DFT results

Q: What does r²SCAN-D4//ωB97X-D3(BJ) give for gaseous H2S2 (name: disulfane) (remark: this method's mean absolute error is over its lab check's limit)?
A: The vertical ionization energy is 9.86 eV and the adiabatic electron affinity is 0.88 eV.